Y$_3$ScO$_6$ in R$\bar{3}$, no. 148 was studied in r²SCAN (remark: doubtful), where its hole conductivity effective mass (directional harmonic mean) equals 1.556 m_e.

Within GGA-PBEsol, PbCd4S3Se2 in Imm2 is found to have a hole conductivity effective mass (directional harmonic mean) of 1.410 m_e.